Calculated properties

With rev-vdW-DF2, we obtain for SiH3F adsorbed on Si-terminated hexagonal MoSi2(10-11) a F-Si bond length within the adsorbate of 1.61 Å and a longest Si-H bond length within the adsorbate of 1.50 Å.
Calculations on an Cu monomer on Cu(100) with transition-state theory on RPBE with r2SCAN+rVV10's prefactor (remark: the same calculation in r2SCAN+rVV10 missed its lab check on barriers; the prefactor is assumed, and may be tenfold off) yield a rate per path of exchange with a surface atom (25 °C) of 0.36 s⁻¹, a rate per path of exchange with a surface atom (100 °C) of 150 s⁻¹, a rate per path of exchange with a surface atom (250 °C) of 140000 s⁻¹ and a rate per path of exchange with a surface atom (400 °C) of 6.3e+06 s⁻¹.
Calculations on an orthorhombic (Pca2_1) Hf0.5Zr0.5O2(001) ferroelectric capacitor with Ti-terminated TiN(111) electrodes at zero bias (8 cation planes thick, ordered alloy, rock-salt TiN strained to fit the film, abrupt single-domain model, polarization counted from cubic fluorite, polarized from bottom to top, with one O vacancy between cation planes 4 and 5 from the bottom, on a site that is threefold in the bulk, one per 79 Å², neutral cell, planes counted from the interface that the polarization points away from) with r2SCAN+rVV10 (remark: not checked against measurements; the film became distorted at an interface) yield a defect-induced band shift relative to the Fermi level in cation plane 7 of 0.00 eV and a defect-induced band shift relative to the Fermi level in cation plane 8 of 0.00 eV.
With RPBE ΔSCF on r2SCAN+rVV10 geometries, we obtain for a surface Al atom (bonded to 6 Ru and 3 Al, and to 2 C of the adsorbate; 0.1 Å below the adsorbate-free surface's top heavy atom) beside intact adsorbed (benzene)(1,3-cyclohexadiene)ruthenium on clean RuAl(110) (θ = 1.00 nm⁻²) (remark: its lab check passed, but had no case like this; partly dissociated, with a bond stretched by over 18%; at best metastable, as a reacted form is lower) a core-level Al 2p3/2 binding-energy shift (relative to the substrate's own line) of 0.50 eV.
Calculations on an O atom (bonded to 3 Ga and 1 Zn; to 3 Ga without the defect; 3.72 Å from the defect) at interstitial H (charge -1; as a hydroxyl; nearest metals Zn at 2.2 Å, Ga at 2.5 Å, Ga at 2.7 Å, In at 2.8 Å and Ga at 3.0 Å) in amorphous indium gallium zinc oxide with an atomic ratio of In:Ga:Zn = 1:3:2 with DFT (r2SCAN) (remark: such values missed their lab check; a learned potential made the glass; it may ionize in a larger cell; metals trap two of the electrons, and in HSE06 such forms are almost never as stable as charge +1; includes a lasting rearrangement of the glass) yield a quadrupole coupling C_Q of ¹⁷O of 3.82 MHz and a field-gradient asymmetry η of 0.38.
With DFT (LDA), we obtain for (Sr, Sn) co-doped layered hexagonal AlN with 4.17% Sr and 4.17% Sn on the cation sites, layers held flat (fully relaxed, single Al44Sr2Sn2N48 SQS) (remark: not checked against measurements) an energy relative to the wurtzite phase of 229.0 meV per formula unit.
With DFT (r2SCAN), we obtain for cleavage along the (110) plane of NaCl (sodium chloride) (Fm-3m, #225) (5.60 Å × 7.92 Å simulation cell, separated along a stepped cut) (remark: not checked against measurements) a relaxed work of separation (both faces together, for the lowest structure found in r2SCAN) of 0.650 J/m².
With RPBE//rev-vdW-DF2, we obtain for the reaction cyclo[CH2CH2CH2CH2CH2CH2CHCH]* → cyclo[CH2CH2CH2CHCH2CH2CHCH]* + H* on Ir(111) an activation barrier from the adsorbed reactant of 1.59 eV and an energy of the transition state relative to the gas-phase reactant of 1.32 eV.
Calculations on Au single atom on suspended monolayer h-BN containing a four-atom vacancy cluster (N + 3 nearest neighbours) with HSE06+rVV10 on r2SCAN+rVV10 geometries (remark: the same calculation in r2SCAN+rVV10 missed its lab check) yield a binding energy (at its deepest site, against the free atom, positive if bound) of 4.86 eV and an energy relative to an adatom on the pristine sheet (at its deepest site) of -4.53 eV.
With DFT-PBEsol, we obtain for pseudomorphic V on Cu(111) (remark: the same calculation in r2SCAN+rVV10 missed its lab check on wetting; the program warned about an electronic state) a binding energy per atom of the first monolayer against free atoms (positive if bound) of 5.20 eV.
With r2SCAN+rVV10, we obtain for a free-standing (011) film of 8 cation layers cut from polar orthorhombic (Pca21) ZrO2 (polar axis c, with 3 H2O taken up on each face and 1 × (H⁺ taken off on the positive face and H⁺ added on the negative face) per 38 Å² cell) (remark: not checked against measurements; some molecules are loosely bound and turn easily; sensitive to the arrangement of H; the k-mesh can miss a band edge) an ionisation energy (polarization's positive face) of 6.48 eV, an ionisation energy (polarization's negative face) of 6.70 eV, an electron affinity (polarization's positive face) of 2.03 eV, an electron affinity (polarization's negative face) of 2.24 eV and a calculated band gap (counting any surface states) of 4.5 eV.
Calculations on Mg/O co-substituted B1-Al0.67Sc0.33N (Mg on 2.08% of cation sites, O on 2.08% of anion sites) (fully relaxed, single Al31Sc16MgN47O SQS) with HSE06 on r2SCAN+rVV10 geometries (remark: this method missed its lab check) yield a calculated band gap (counting any defect levels) of 2.6 eV.
Calculations on the point defect C_i in zinc-blende gallium arsenide (charge 0, spin 1, about Cs symmetry, nucleus: As with 4 Ga at 2.43 to 2.45 Å, 3.48 Å from the atom with the most spin, mean of 4 alike) with r2SCAN on HSE06 geometries yield a quadrupole coupling eQVzz/h of ⁷⁵As of -14.8 MHz and a net spin on the atom (in its Voronoi cell) of 0.031 electrons.
Calculations on a single gas-phase pair of neutral Ti and Hf atoms (lowest electronic state found, relative to the separated-atom limit) with scalar-relativistic LDA (remark: not checked against measurements; lacks spin-orbit coupling, which matters here) yield an interaction energy (1.6 Å apart) of 1.889 eV, an interaction energy (1.8 Å apart) of -2.446 eV and an interaction energy (2 Å apart) of -3.681 eV.
With rev-vdW-DF2//PBE0-D3(BJ), we obtain for the gas-phase reaction Al(iPr-amd)(CH3)2 → Al(iPr-amd) + C2H6 (iPr-amd: N,N'-diisopropylacetamidinate) (remark: not checked against measurements) a reaction enthalpy at 298 K of 173.6 kJ/mol.
With r2SCAN+rVV10, we obtain for one He atom in a-SiO2 with a low mass density (transition state at a single cell's bottleneck: centre to nearest atom of the empty glass 2.69 Å, ring composition 9 Si and 9 O, shortest guest–glass separation He···O 2.71 Å) (remark: the glass is a bond-switching model) a Bader charge of He of -0.01 e, a largest displacement of an atom of the glass of 0.03 Å and a strain energy of the glass of 0.00 eV.
Calculations on cyclo[C(CHCH2)CCHCHCH]* → cyclo[C(CHCH2)CCCHCH]* + H* on Ru(10-15) with optB88-vdW//rev-vdW-DF2 (remark: not checked against measurements) yield a reaction energy (each species adsorbed separately) of -0.01 eV.
Calculations on a surface Al atom (bonded to 6 Ni and 4 Al, and to Br of the adsorbate; 0.1 Å above the adsorbate-free surface's top heavy atom; one of 4 alike) beside intact adsorbed TiBr4 on clean NiAl(110) (θ = 1.08 nm⁻²) with r2SCAN+rVV10 yield a shortest bond length Al-Ni of 2.47 Å, a longest bond length Al-Ni of 2.61 Å, a shortest bond length Al-Al of 2.88 Å, a longest bond length Al-Al of 3.01 Å and a bond length Al-Br (to the adsorbate) of 2.62 Å.
Calculations on an O vacancy in amorphous In-Ga-Zn oxide (In:Ga:Zn = 4:1:1) (174-atom sample no. 6) with DFT (r2SCAN) (remark: a learned potential made the glass; not checked against measurements) yield a mean energy over all O sites, relative to the most stable form found (charge +2, each only locally relaxed) of 1.38 eV and a standard deviation of the energy over all O sites (charge +2, each only locally relaxed) of 0.66 eV.
With rev-vdW-DF2, we obtain for a 2-atom Mn cluster on monolayer h-BN (lowest form found, unreacted with the surface) (remark: the same calculation in r2SCAN+rVV10 missed its lab check) a binding energy per atom against isolated adatoms (positive if bound) of 0.37 eV, an energy to detach one atom as an isolated adatom of 0.74 eV and a binding energy per atom against free atoms (positive if bound) of 0.53 eV.
Calculations on SnHgSr (P63mc, #186) (geometry optimized at the r²SCAN level) with r2SCAN+SOC + Boltzmann transport with a constant relaxation time (remark: the same calculation in r2SCAN missed its lab check on Hall coefficients for a constant mean free path; its Fermi surface is small, so slight doping could change this greatly) yield an ordinary weak-field Hall coefficient at 295 K (negative if electron-like) (field along a) of -14.3 ×10⁻¹⁰ m³/C, an ordinary weak-field Hall coefficient at 295 K (negative if electron-like) (field along c) of -245 ×10⁻¹⁰ m³/C and an ordinary weak-field Hall coefficient at 295 K (negative if electron-like) (averaged over directions) of -91.3 ×10⁻¹⁰ m³/C.
Calculations on a single gas-phase pair of neutral Li and Si atoms (lowest electronic state found, relative to the separated-atom limit) with scalar-relativistic Hartree-Fock (remark: not checked against measurements) yield an interaction energy (2 Å apart) of -0.780 eV.
With PBEsol with a finer k-mesh on r2SCAN+rVV10 geometries, we obtain for FE HfO2(001) (Pca2_1) between Co-terminated CoSi2(001) plates with no voltage across them (8-cation-layer film, CaF2-type CoSi2 electrodes strained to the film's lattice, monodomain, sharp interfaces, polarization referenced to the cubic fluorite phase) (remark: the same calculation in r2SCAN+rVV10 missed its lab check; the electrode is strained by up to 5.6%; includes any change in the interface's bonding) a change in the electron barrier on polarization switching (pointing away from the electrode minus toward it) of -1.11 eV.
Calculations on Cl replacing O in amorphous Al2O3 between molybdenum (110) electrodes (in the a-Al2O3 dielectric, 9.0 Å from the terminating plane of the electrode at interface 2, first shell of 3 Al, density per area 8.9×10¹³ cm⁻²) with LAK (remark: one site in one model; the defect moves or rebonds away from this site) yield a charge state at the electrode's Fermi level of 1 e.